Computed values

triclinic Ta3VSb12O32 (space group P1, #1) by G0W0 with spin-orbit coupling -> calculated bandgap energy 3.52 eV
LTA-type zeolite SiO2 by r²SCAN -> ΔEf -3.00 eV per atom; vs measured: SiO2 (cristobalite): formation enthalpy = -909.5 kJ/mol (298 K)
orthorhombic SrAu2SnS4 (space group C222_1, #20) by r²SCAN -> magnetization M 0.00 μB/atom
cubic Zr4Co2N (space group Fd-3m, #227) by a learned potential, on slabs that it relaxed and DFT didn't -> average surface energy of the equilibrium crystal shape from slabs relaxed with a machine-learned potential rather than DFT 2.41 J/m², surface area share of the dominant form in the equilibrium morphology (slabs relaxed by ML potential, not DFT) 24 %, Wulff shape flatness (MLIP-relaxed slabs, no DFT relaxation) 1, equilibrium crystal shape (ECS) elongation from MLFF-relaxed slabs without DFT relaxation 1, equilibrium morphology sphericity (slabs optimised by ML potential, not by DFT) 0.99
zinc-blende GaP (space group F-43m, #216) by r²SCAN -> density 4.13 g/cm^3, energy relative to the most stable decomposition products -459 meV per atom, E_coh 3.64 eV per atom; vs measured: density = 4.13 g/cm³ (zincblende, 300 K), cohesive energy = 697 kJ/mol (heats of formation)
rhombohedral TlLaO2 (space group R-3m, #166) by r²SCAN -> density 8.08 g/cm^3, energy relative to the most stable decomposition products 112 meV per atom, E_coh 5.36 eV per atom
monoclinic La6AgBi5 (space group C2/m, #12) by r²SCAN -> average vacancy-set energy 2.08 eV
trigonal LaGeSbO6 (space group P312, #149) by an estimate of Ce³⁺'s light (r2SCAN+U ΔSCF and a learned potential's force constants) -> estimated Ce³⁺ Stokes shift 0.22 eV, predicted full width at half maximum of each of the two Ce³⁺ emission sub-bands at 300 K 205 meV
trigonal CsTi15N18 (space group P-31m, #162) by r²SCAN -> mean atomic volume 11.9 Å^3/atom
orthorhombic Ba3Sc2Cu6In2O5 (space group Pmm2, #25) by GGA-PBEsol -> E_surf for the lowest-energy termination of the most easily formed face 0.47 J/m², Φ (lowest-energy face, lowest-energy termination) 1.92 eV
orthorhombic Na5InO4 (space group Pmmn, #59) by r²SCAN -> calculated lowest direct bandgap 2.35 eV
orthorhombic AsTe5 (131) (space group Cmmm, #65) by r2SCAN+rVV10 (remark: perhaps lowered by a distortion) -> specific surface energy 0.27 J/m²
AgCd (space group Pm-3m) by r2SCAN+rVV10 -> density 9.98 g/cm^3, E_coh 2.32 eV per atom, total DOS at the Fermi energy 0.247 per eV per atom
orthorhombic MnPtSi (101) (space group Pnma, #62) by r²SCAN -> specific surface energy 1.47 J/m²
Sr2Ca3Si2N6 (space group C2/m), (001) surface by r²SCAN -> specific surface energy 1.14 J/m²
monoclinic Co16Al14SiB (space group Cm, #8) by r²SCAN -> G 119 GPa, tensile modulus 296 GPa